Simulation summary

DFT (r2SCAN) predicts that the (001) surface of Sc6Ru5Ge (Immm) (20.2 Å film) has a work function of 4.04 eV.

SevenNet-0 (machine-learned potential) predicts that FeBiO4 (I41md) has a lowest optical phonon at the zone centre (negative if imaginary) of 78.88 cm⁻¹.

rVV10 gives the point defect Te_S (site 2 of 3) in V2Pt2S3Se5 (Cm, No. 8) (1 in 6) (remark: doubtful: it relaxed to a cell whose proportions differ from the given one's by over 8%) a substitution energy of 0.87 eV.

hybrid DFT (HSE06) gives the (11-20) surface of LuTlS2 (R-3m) (5.8 Å film) a calculated smallest direct gap of 1.980 eV.

HSEsol gives Ag2ClBr (I-42d, No. 122) a calculated band gap of 2.39 eV.

DFT (r2SCAN) predicts that the point defect Sn_i^{×} in Zr5AlSn3 (P6_3/mcm, No. 193) (36-atom cell) has a largest shift of a host atom of 3.591 Å.

mBEEF predicts that InAl4P5 (Cm, No. 8) (remark: doubtful: it includes the strain energy of another functional's geometry) has a formation energy of -0.67 eV per atom.

DFT (r2SCAN) gives Cu3AgBi2O6 (P21/c) a calculated band gap of 0.00 eV.

DFT (LDA) gives In2GaP2As(100) (I-4m2, No. 119) (6.1 Å film) an ionization potential of 5.16 eV.

DFT (LDA) predicts that Ni2Si (P4/nmm, No. 129) (remark: doubtful: it includes the strain energy of another functional's geometry) has a formation energy of -0.56 eV per atom. In the lab, Ni2Si (anti-PbCl2 type, low-temperature form, Pnma) shows a formation enthalpy of -132 kJ/mol (298 K).

MACE-MPA-0 (machine-learned potential) predicts that MnRuBi2P2 (Pm, No. 6) has a volume of 20.0 Å³ per atom.

DFT (r2SCAN) predicts that Hf4Ti4C5 (R3m, No. 160) has a density of states within about 0.4 eV of the Fermi level of 0.433 states/eV per atom.

r2SCAN+D3(BJ) gives vanadium replacing hafnium in HfSnSe2Te2 (P-3m1, No. 164) (1 in 4) (remark: doubtful) a density of states within about 0.4 eV of the Fermi level of 0.233 states/eV per atom, a net spin moment of the cell of 1.912 μB and a largest spin moment on one atom of 2.013 μB.

BLYP predicts that the point defect Ga_Sn in Pt2SnSi2 (P6_3/mmc, No. 194) (1 in 8) has a density of states within about 0.4 eV of the Fermi level of 0.308 states/eV per atom.

PET-OMat-S (machine-learned potential) gives Co2NiAl(11-20) (R3m, No. 160) (6.4 Å film) a surface energy of 1.90 J/m².

HSEsol gives an atomically thin sheet of Hf2SnSe6 an electron affinity of 5.58 eV.